Calculated properties

matlockite-type BaFCl in P4/nmm, (100) surface, 10.9 Å film by PBEsol -> specific surface energy 0.47 J m-2